sulvanite copper niobium selenide (space group No. 215) was studied in r2SCAN, where its energy to release solid Se equals 0.91 eV per Se atom and its first-step mass loss due to Se release equals 31.6 %.
ZrSbSe2 (space group No. 164) was studied in r2SCAN+rVV10 (remark: the crystal is unstable), where its energy to release solid Se equals 1.23 eV per Se atom.
BaErAgSe3 (space group Cmcm) was studied in r2SCAN, where its energy to release solid Se equals 0.63 eV per Se atom and its first-step mass loss due to Se release equals 6.1 %.
Within r2SCAN+rVV10, CsCuZrSe3 (space group No. 63) is found to have an energy to release solid Se of 1.48 eV per Se atom and a first-step mass loss due to Se release of 10.0 %.
Within r2SCAN, BaLuCuSe3 (space group Cmcm) is found to have an energy to release solid Se of 1.15 eV per Se atom and a first-step mass loss due to Se release of 6.4 %.
KYSe2 (space group No. 166) was studied in r2SCAN+rVV10, where its energy to release solid Se equals 4.12 eV per Se atom and its first-step mass loss due to Se release equals 55.2 %.
Ac3ThPSe5 (space group Pmn21) was studied in r2SCAN+rVV10 (remark: the crystal is unstable), where its energy to release solid Se equals 1.00 eV per Se atom.
Within r2SCAN, chalcopyrite copper aluminum selenide is found to have an energy to release solid Se of 0.99 eV per Se atom and a first-step mass loss due to Se release of 12.7 %.
Within r2SCAN+rVV10, BiCuP2Se6 (space group R-3) (remark: the crystal is unstable) is found to have an energy to release solid Se of 0.00 eV per Se atom.
CsScSe2 (space group No. 15) was studied in r2SCAN+rVV10 (remark: the crystal is unstable), where its energy to release solid Se equals 1.66 eV per Se atom.
NaScSe2 (space group Cmmm) was studied in r2SCAN (remark: the crystal is unstable), where its energy to release solid Se equals 3.33 eV per Se atom.
Al3SbSe4 (space group No. 62) was studied in r2SCAN+rVV10 (remark: the crystal is unstable), where its energy to release solid Se equals 1.13 eV per Se atom.